Ga7AlP8 [F-43m]; DFT (r2SCAN); second-order elastic constant C11: 141 GPa; second-order elastic constant C12: 61.5 GPa; second-order elastic constant C44: 72.1 GPa
ordered Ba₀.₅Sr₁.₅Si [#26]; DFT (r2SCAN); second-order elastic constant C11: 55.1 GPa; second-order elastic constant C12: 22.3 GPa; second-order elastic constant C13: 16.1 GPa; second-order elastic constant C22: 53.1 GPa; second-order elastic constant C23: 20.2 GPa; second-order elastic constant C33: 45.2 GPa
CuAlGeS₄ [#82]; DFT (r2SCAN); second-order elastic constant C16: 0.4 GPa
breathing pyrochlore CuInCr₄Se₈; r2SCAN+U and HSE06; second-order elastic constant C11: 106 GPa; second-order elastic constant C12: 57.7 GPa; second-order elastic constant C44: 40.4 GPa
Al₄(P₂S₆)₃ [#5]; r2SCAN+rVV10 and r2SCAN; second-order elastic constant C11: 125 GPa; second-order elastic constant C12: 30.3 GPa; second-order elastic constant C13: 3.9 GPa; second-order elastic constant C22: 126 GPa; second-order elastic constant C23: 3.9 GPa; second-order elastic constant C33: 35.4 GPa
Hf3SnO8 [P2]; DFT (r2SCAN); second-order elastic constant C44: 64.2 GPa; second-order elastic constant C55: 109 GPa; second-order elastic constant C66: 110 GPa; second-order elastic constant C15: -2.4 GPa; second-order elastic constant C25: -13.7 GPa; second-order elastic constant C35: -3.8 GPa
Cs₂Ag₂ZrTe₄ (cesium silver zirconium telluride) [#21]; r2SCAN+rVV10 and r2SCAN; second-order elastic constant C44: 14.0 GPa; second-order elastic constant C55: 11.3 GPa; second-order elastic constant C66: 13.9 GPa
SrAg₂SnSe₂S₂ [#5]; r2SCAN+rVV10 and r2SCAN; second-order elastic constant C46: -0.1 GPa
La₃MoO₇ (lanthanum molybdenum oxide) [#19]; r2SCAN+U and HSE06; second-order elastic constant C44: 82.0 GPa; second-order elastic constant C55: 63.8 GPa; second-order elastic constant C66: 49.7 GPa
SrMnSeO6 [P312]; r2SCAN+U and HSE06; second-order elastic constant C11: 261 GPa; second-order elastic constant C12: 106 GPa; second-order elastic constant C13: 61.0 GPa; second-order elastic constant C33: 147 GPa; second-order elastic constant C44: 47.5 GPa; second-order elastic constant C15: -21.2 GPa
beta-MnS [F-43m]; r2SCAN and HSE06; second-order elastic constant C11: 75.0 GPa; second-order elastic constant C12: 52.6 GPa; second-order elastic constant C44: 25.1 GPa
lithium zinc thiophosphate (LiZnPS₄) [#82]; DFT (r2SCAN); second-order elastic constant C16: -3.6 GPa
ZnFeO(PO₄) [#9]; r2SCAN+U and HSE06; second-order elastic constant C11: 156 GPa; second-order elastic constant C12: 88.6 GPa; second-order elastic constant C13: 81.7 GPa; second-order elastic constant C22: 319 GPa; second-order elastic constant C23: 122 GPa; second-order elastic constant C33: 169 GPa
In₅S₅Br [#31]; DFT (r2SCAN); second-order elastic constant C11: 81.9 GPa; second-order elastic constant C12: 23.2 GPa; second-order elastic constant C13: 27.3 GPa; second-order elastic constant C22: 67.9 GPa; second-order elastic constant C23: 27.2 GPa; second-order elastic constant C33: 40.3 GPa
B8O [Cm]; DFT (r2SCAN); second-order elastic constant C44: 171 GPa; second-order elastic constant C55: 194 GPa; second-order elastic constant C66: 210 GPa; second-order elastic constant C15: 24.7 GPa; second-order elastic constant C25: -38.9 GPa; second-order elastic constant C35: -3.2 GPa
Se₃S₂ [#9]; r2SCAN+rVV10 and r2SCAN; second-order elastic constant C11: 15.9 GPa; second-order elastic constant C12: 6.1 GPa; second-order elastic constant C13: 10.7 GPa; second-order elastic constant C22: 7.2 GPa; second-order elastic constant C23: 1.4 GPa; second-order elastic constant C33: 22.1 GPa
lead tetraborate (PbB₄O₇) [#31]; DFT (r2SCAN); second-order elastic constant C11: 301 GPa; second-order elastic constant C12: 81.5 GPa; second-order elastic constant C13: 68.9 GPa; second-order elastic constant C22: 342 GPa; second-order elastic constant C23: 62.5 GPa; second-order elastic constant C33: 366 GPa
InGaSe₃ (indium gallium selenide) [#36]; r2SCAN+rVV10 and r2SCAN; second-order elastic constant C11: 97.3 GPa; second-order elastic constant C12: 19.7 GPa; second-order elastic constant C13: 26.8 GPa; second-order elastic constant C22: 37.6 GPa; second-order elastic constant C23: 11.1 GPa; second-order elastic constant C33: 108 GPa
PbReO₄Cl [#31]; DFT (r2SCAN); second-order elastic constant C11: 60.8 GPa; second-order elastic constant C12: 18.1 GPa; second-order elastic constant C13: 11.6 GPa; second-order elastic constant C22: 61.9 GPa; second-order elastic constant C23: 16.3 GPa; second-order elastic constant C33: 26.8 GPa
In₃MoO₇ (indium molybdenum oxide) [#4]; r2SCAN+U and HSE06; second-order elastic constant C44: 78.7 GPa; second-order elastic constant C55: 75.7 GPa; second-order elastic constant C66: 69.7 GPa; second-order elastic constant C15: -14.7 GPa; second-order elastic constant C25: 16.8 GPa; second-order elastic constant C35: -1.8 GPa
SrHfGe₂O₇ [#5]; DFT (r2SCAN); second-order elastic constant C11: 239 GPa; second-order elastic constant C12: 77.1 GPa; second-order elastic constant C13: 99.4 GPa; second-order elastic constant C22: 157 GPa; second-order elastic constant C23: 109 GPa; second-order elastic constant C33: 196 GPa
lithium thioindate (LiInS₂) [#33]; DFT (r2SCAN); second-order elastic constant C44: 16.7 GPa; second-order elastic constant C55: 14.9 GPa; second-order elastic constant C66: 18.0 GPa
La₃InS₆ (lanthanum indium sulfide) [#36]; r2SCAN+rVV10 and r2SCAN; second-order elastic constant C11: 107 GPa; second-order elastic constant C12: 38.7 GPa; second-order elastic constant C13: 43.7 GPa; second-order elastic constant C22: 93.2 GPa; second-order elastic constant C23: 39.0 GPa; second-order elastic constant C33: 116 GPa
LiSr₄Si₄N₈F [#104]; DFT (r2SCAN); second-order elastic constant C11: 244 GPa; second-order elastic constant C12: 67.2 GPa; second-order elastic constant C13: 60.5 GPa; second-order elastic constant C33: 334 GPa; second-order elastic constant C44: 76.0 GPa; second-order elastic constant C66: 87.9 GPa
lithium triniobate (LiNb₃O₈) [#8]; DFT (r2SCAN); second-order elastic constant C44: 35.5 GPa; second-order elastic constant C55: 30.7 GPa; second-order elastic constant C66: 39.9 GPa; second-order elastic constant C15: -6.3 GPa; second-order elastic constant C25: -11.4 GPa; second-order elastic constant C35: 6.9 GPa
Ag₃PdF₇ (silver palladium fluoride) [#8]; DFT (r2SCAN); second-order elastic constant C11: 71.3 GPa; second-order elastic constant C12: 42.6 GPa; second-order elastic constant C13: 45.5 GPa; second-order elastic constant C22: 65.3 GPa; second-order elastic constant C23: 44.8 GPa; second-order elastic constant C33: 66.7 GPa
cobalt sulfarsenide (CoAsS) [#29]; DFT (r2SCAN); second-order elastic constant C44: 102 GPa; second-order elastic constant C55: 101 GPa; second-order elastic constant C66: 104 GPa
ordered Ga₀.₂₅Al₀.₇₅N [#6]; DFT (r2SCAN); second-order elastic constant C46: -1.5 GPa
CaO₃ (calcium oxide) [#41]; DFT (r2SCAN); second-order elastic constant C44: 26.4 GPa; second-order elastic constant C55: 37.3 GPa; second-order elastic constant C66: 46.8 GPa
CaHAsO₄·2H₂O [#9]; r2SCAN+rVV10 and r2SCAN; second-order elastic constant C11: 97.2 GPa; second-order elastic constant C12: 32.1 GPa; second-order elastic constant C13: 21.4 GPa; second-order elastic constant C22: 100 GPa; second-order elastic constant C23: 48.3 GPa; second-order elastic constant C33: 74.7 GPa
Bi₂CuScS₅ (bismuth copper scandium sulfide) [#36]; DFT (r2SCAN); second-order elastic constant C44: 26.5 GPa; second-order elastic constant C55: 24.7 GPa; second-order elastic constant C66: 15.3 GPa
enargite-type copper thiophosphate; DFT (r2SCAN); second-order elastic constant C11: 134 GPa; second-order elastic constant C12: 66.6 GPa; second-order elastic constant C13: 50.2 GPa; second-order elastic constant C22: 138 GPa; second-order elastic constant C23: 54.3 GPa; second-order elastic constant C33: 181 GPa